Computed values

Q: What does r²SCAN+rVV10 give for tris(acetylacetonato)ruthenium adsorbed on clean (111) facet of Pt (lateral cell area: 1.67 nm²) (remark: its electronic state is in doubt; the adsorbed molecule has a nearly broken bond)?
A: The d(C_ads–Pt_surf), shortest is 2.15 Å, the d(Ru_ads–Pt_surf), shortest is 2.68 Å, the d(O_ads–Pt_surf), shortest is 2.21 Å, the maximum relative elongation of the molecule's Ru–O bonds on adsorption is 115 % and the total Bader charge of the adsorbed molecule is 0.17 e.